With r²SCAN, we obtain for interstitial As in the core of the full 60° dislocation of silicon (Si) (Fd-3m) (Burgers vector 1/2⟨110⟩, line along ⟨110⟩, glide plane (111), core structure: glide set, with a 5/7 ring and its core atoms paired along the line, one defect per 15.4 Å of line) a distance between arsenic and its closest atom in the bulk, charge 0 of 2.26 Å, a Löwdin charge of As in the bulk, charge state 0 of -0.04 e, a Hirshfeld moment on the As atom in the bulk crystal (q = 0) of 0.35 μ_B and a ΔV_rel (bulk, q = 0) of 19.9 Å^3.
Calculations on As substituting for Si at the Si core of an intrinsic (vacancy-type) Frank partial in silicon carbide (SiC) (P63mc) (4H polytype, b = 1/4[0001], line direction ⟨11-20⟩, fault plane (0001), lowest-energy core found, one defect every 12.3 Å along the line) with r²SCAN yield a distance between arsenic and its closest atom in the bulk, charge +1 of 1.92 Å and a Löwdin charge of As in the bulk, charge state +1 of 1.20 e.
Calculations on As_Ga at the Ga core of the 30° Shockley partial dislocation in gallium phosphide (GaP) (F-43m) (Burgers vector 1/6⟨112⟩, line along ⟨110⟩, glide plane (111), core structure: glide set, with its core atoms paired along the line, one defect per 15.4 Å of line) with r²SCAN yield a distance between arsenic and its closest atom in the bulk, charge +1 of 2.44 Å, a Löwdin charge of As in the bulk, charge state +1 of 0.32 e and a Hirshfeld moment on the As atom in the bulk crystal (q = +1) of 0.10 μ_B.